DFT results

compound	space group	functional	m*h (6° off [10−1]) [m_e]
C14H10BrNO2	#9	r2SCAN+rVV10	9.7